[LAK on r2SCAN geometries] low-density a-InGaZnO₄ (ρ = 4.75 g/cm³), O atom (bonded to 2 In and 1 Ga; 2.84 Å from the defect) at an O vacancy holding one H (charge -1; as H on metal; the missing O was bonded to 2 Ga and 1 Zn; nearest metals Zn at 1.7 Å, Ga at 1.7 Å, Ga at 2.9 Å, Ga at 3.5 Å and In at 3.8 Å) (remark: such values missed their lab check; a learned potential made the glass; metals trap two of the electrons, and in HSE06 such forms are almost never as stable as charge +1): quadrupole coupling C_Q of ¹⁷O = 5.17 MHz